Computed values

P2O5 in Pnma / DFT (r2SCAN) / density: 3.64 g/cm³ / energy above competing phases: 79 meV/atom / cohesive energy: 5.01 eV/atom; vs experiment: P4O10 (phase not stated): density = 2300 kg/m³ (298 K), cohesive energy = 6734.3 kJ/mol (enthalpy of atomisation at 298 K)
Co₃RuGa₄ intermetallic in Im3̄m / DFT (PBEsol) / volume: 12.0 Å³/atom